Computed values

At the PBE+D3(BJ) level, substitutional In on the Ta site in TaNbSSe₃ (space group P3m1) (site fraction 1/4) shows a DOS near EF (about ±0.4 eV) of 0.588 states/eV per atom.
At the PBE level, substitutional In on the Al site (site 4 of 5) in NbMoAl₁₀ (space group P312) (site fraction 1/30) (remark: doubtful) shows a DOS near EF (about ±0.4 eV) of 0.321 states/eV per atom.
According to PBE, N substituting for O (site 2 of 3) in Ru3PtO8 (space group Cmmm) (6.25% N) (remark: doubtful: the average over energy may be far from the value at the Fermi level itself, and can even change the other way) has a DOS near EF (about ±0.4 eV) of 0.514 states/eV per atom.
According to rev-vdW-DF2, BiPbP₁₂ (space group P1̄) has a DOS near EF (about ±0.4 eV) of 0.355 states/eV per atom.
At the r2SCAN level, Ti₂Pd₃ (space group Cmcm) shows a DOS near EF (about ±0.4 eV) of 0.770 states/eV per atom.
According to PBE+D3(BJ), TaMoS₄ (space group C2/m) (remark: doubtful) has a DOS near EF (about ±0.4 eV) of 0.425 states/eV per atom.
At the PBEsol level, a neutral vacancy on the Si sublattice (next to 3 Ge, 3 Mo, 2 Si and 2 W) in W₂MoGeSi₅ (space group Fmm2) (27 atoms/cell) shows a DOS near EF (about ±0.4 eV) of 0.349 states/eV per atom.
According to PBEsol, substitutional Sb on the Mg site (9-fold site) in Li₂Mg₃As₂Se (space group P4/mmm) (8.33% Sb substitution) has a DOS near EF (about ±0.4 eV) of 0.210 states/eV per atom.